Simulation summary

When VPO5 in C2/m is calculated with DFT-PBEsol, the formation enthalpy is -2.3 eV atom⁻¹. As measured, VPO5 (phase not stated) has a formation enthalpy of -1658.5 kJ/mol, or -2.4556 eV/atom (298 K). We ran DFT-PBE on WMoO6 in P4mm (under biaxial strain of -1.5% in the (001) plane) and found that its lowest zone-centre optic mode frequency (negative when imaginary) is -377.9 cm-1. We ran PET-OMat-S (machine-learned potential) on Au3Cu3Sn2 in Amm2 (uniaxial [100] strain of +1.5%) and found that its V/N is 18 Å³ per atom. When zinc-blende SiGe in F-43m is calculated with GFN1-xTB (tight binding), the V/N is 23 Å³ per atom.